Computed values

## monoclinic TiTa2O7 (P2_1/c)
r2SCAN+rVV10 results
formation energy: -3.2 eV per atom

## Ru2VO4F2 (Pnnm)
r2SCAN+U results
formation energy: -1.9 eV per atom

## tetragonal NaFeO2 (P4_12_12)
HSE06 hybrid DFT results
formation energy: -1.8 eV per atom
lab value: NaFeO2 (phase not stated): formation enthalpy -1.7237 eV/atom (298 K)

## rhombohedral CoNi2Zn2P2S2 (R-3m)
r2SCAN+rVV10 results
formation energy: -0.6 eV per atom

## hexagonal Ru3B4 (P6_3/mmc)
r2SCAN meta-GGA results
formation energy: -0.4 eV per atom

## Zn2GeO3 (R3c)
r2SCAN meta-GGA results
formation energy: -1.4 eV per atom

## rhombohedral BaCl2 (R-3m)
r2SCAN+rVV10 results
formation energy: -2.8 eV per atom
lab value: BaCl2 (C23, Pnma): formation enthalpy -2.97 eV/atom (298 K)

## monoclinic Fe5V4O15 (C2/c)
r2SCAN+U results
formation energy: -2.0 eV per atom